{"compound": "ZnCl2", "system": "freestanding sheet", "method": "PBEsol", "remark": "without LO-TO splitting", "highest-frequency Γ mode without LO–TO splitting [1/cm]": 280}
{"compound": "C16H11ClO", "space_group": "P1", "system": "biaxial ε∥ = +1%, (001) plane", "method": "r²SCAN+D3(BJ)-ATM", "remark": "doubtful", "CBM effective mass [m_0]": 5.80}
{"compound": "AlB2-type WB2", "method": "BLYP", "remark": "without LO-TO splitting", "highest-frequency Γ mode without LO–TO splitting [1/cm]": 794}
{"compound": "Al2Se5", "space_group": "C2/m", "system": "at 4.5 GPa", "method": "PET-MAD-S 1.6+D3(BJ) (machine-learned potential)", "atomic volume [Å³/atom]": 22}
{"compound": "orthorhombic Bi2Se3", "space_group": "Pnma", "system": "+0.75% shear strain between [010] and [001]", "method": "PET-MAD-S 1.6 (machine-learned potential)", "E_strained − E_unstrained [meV/atom]": 0.105, "τ_shear [GPa]": 0.139}
{"compound": "C10H7As3", "space_group": "P-1", "method": "rVV10", "remark": "doubtful", "CBM effective mass [m_0]": 0.86}
{"compound": "Ca3ZnTaNbO9", "space_group": "P3m1", "method": "PBEsol", "CBM effective mass [m_0]": 2.10}
{"compound": "C6H4N2O4", "space_group": "P21/c", "system": "P = 1.5 GPa", "method": "rVV10", "remark": "doubtful", "reciprocal of the direction-averaged inverse hole effective mass [m_0]": 2.884}
{"compound": "Ti4Co2AgIn4", "space_group": "P2/m", "system": "+2.4% biaxial strain in the (001) plane", "method": "r²SCAN", "E_strained − E_unstrained [meV/atom]": 10.20, "mean in-plane stress σ∥ (positive = tensile) [GPa]": 3.795}
{"compound": "TaPt2Se3Te3", "space_group": "Cm", "method": "r²SCAN+D3(BJ)", "calculated VBM–CBM gap [eV]": 0.0}
{"compound": "SrN6", "space_group": "P21/m", "system": "+0.5% uniaxial strain parallel to [100]", "method": "HSE06", "calculated smallest valence-to-conduction band gap at the same k-point [eV]": 5.191, "median of the energy distribution of optical transitions [eV]": 7.117}
{"compound": "Nb5V2", "space_group": "I4/mmm", "system": "biaxial ε∥ = -3.6%, (001) plane", "method": "r²SCAN", "a-axis lattice constant [Å]": 3.109, "c lattice constant [Å]": 23.40, "density ρ [g/cm^3]": 8.315, "average distance from each atom to its closest neighbor [Å]": 2.730, "shortest V–X distance (X in the first shell) [Å]": 2.611, "maximum first-shell V–neighbour separation r_max [Å]": 3.394}
{"compound": "anatase-type ZrO2", "method": "r²SCAN+SOC", "CBM effective mass [m_0]": 0.64}
{"compound": "MoPdTe4", "space_group": "P21/c", "method": "HSE06", "lowest Γ-point phonon frequency excluding acoustic modes (imaginary reported as negative) [1/cm]": 65.10}
{"compound": "Hg2Tl4SeS", "space_group": "P2/m", "method": "r²SCAN", "remark": "without LO-TO splitting", "highest-frequency Γ mode without LO–TO splitting [1/cm]": 160}
{"compound": "CsScH2P2O8", "space_group": "P21/c", "system": "under uniaxial strain of +4.5% in the [100] direction, other dimensions fixed", "method": "PBEsol", "remark": "doubtful", "reciprocal of the direction-averaged inverse hole effective mass [m_0]": 4.234}